Calculated properties

Crystal  Space group  Method  Hole mass (harmonic mean over directions) [m_e]
ordered Mg0.125Cd0.75Zn0.125S  P-42m  GGA-PBEsol  0.352